Task: estimate the r2SCAN meta-GGA result for Al replacing In (AlIn) in ZrIr2In in I4/mmm (site fraction 1/8).
Answer: lattice constant a 4.321 Å, c-axis lattice parameter 7.256 Å, mean distance between the dopant and its 12 nearest neighbours 2.847 Å and ΔV/V (per-atom volumes) -0.904 %

Q: What does r2SCAN+rVV10 give for TaW (311) in Fd-3m (t_film = 5.8 Å)?
A: The γ_surf is 4.0 J/m^2.

Task: estimate the PET-OMat-S (machine-learned potential) result for a neutral H interstitial in HfFeCo4 in F-43m (24-atom cell, from the pure elements).
Answer: energy of formation 0.1 eV

Q: What does B1WC give for Sc3VO6 in R-3 (remark: doubtful)?
A: The computed largest energy gap near the Fermi level is 2.235 eV.

Task: estimate the HSE06 hybrid DFT result for SrMn2F6 (010) in C2/m (t_film = 8.1 Å) (remark: not the ground state).
Answer: net magnetization 1.1 μB per atom

Task: estimate the r2SCAN meta-GGA result for a neutral Al vacancy (site 1 of 2) in ScAl5N6 in P31m (36-atom cell, from the pure elements).
Answer: energy of formation 9.3 eV

Q: What does HSE06 hybrid DFT give for Pd4CuSn (010) in C2/m (t_film = 17.2 Å)?
A: The work function is 4.4 eV.

Q: What does HSE06 hybrid DFT give for a neutral Al vacancy (VAl) (site 2 of 2) in Y9Al3N2 in P-3m1 (supercell of 28 atoms)?
A: The density of states N(E) averaged over approximately EF ± 0.4 eV is 0.639 states/eV per atom.